Simulation summary

ZrTiCu2Si4 (P4mm) was studied in MS-B86bl, where its mean density of states in a window of roughly ±0.4 eV centred on EF equals 0.394 states/eV per atom.
Within r2SCAN+rVV10, Co2ZrSi2 (I4/mmm) is found to have a mean density of states in a window of roughly ±0.4 eV centred on EF of 0.491 states/eV per atom.
Y8CTe3S3 (R-3m) was studied in r²SCAN, where its mean density of states in a window of roughly ±0.4 eV centred on EF equals 0.421 states/eV per atom.
Within r2SCAN+D3(BJ)-ATM, Ti5In3 (P63/mcm) is found to have a mean density of states in a window of roughly ±0.4 eV centred on EF of 1.065 states/eV per atom.